DFT results

1. CaAg16Mg7Ge8O32 in I-4: r2SCAN magnetic moment per atom 0.0 Bohr magnetons per atom
2. Rb16K7BaRh8Cl48 in Cm, No. 8: HSEsol (remark: the magnetic order is undecided) magnetic moment per atom 0.0 Bohr magnetons per atom